DFT results

compound & space group & case & method & remark & strain normal to the (001) plane [%] \\
\hline
Ba2CdSnH8 & P4mm & -3% biaxial strain in the (001) plane & PBE+D3(BJ) & - & 3.421 \\
PtCuSn2 & Pnnm & -3% biaxial strain in the (001) plane & PBE & doubtful & 3.430 \\
TiNbN2 & P4/mmm & -1.6% biaxial strain in the (001) plane & PBEsol & - & 0.781 \\
Pb3ZrTi2O9 & Pmm2 & +0.8% biaxial strain in the (001) plane & PBE & - & -2.333 \\
YCrO4 & I4_1/a & -1% biaxial strain in the (001) plane & PBE & - & 1.012 \\
NbWO4 & I-4m2 & +0.8% biaxial strain in the (001) plane & r2SCAN & - & -0.191 \\
Ba2FeNbO6 & P4/mmm & +1.6% biaxial strain in the (001) plane & PBEsol & - & -1.528 \\
SnPbSi2Ge4 & I-4 & -2% biaxial strain in the (001) plane & r2SCAN & - & 1.584 \\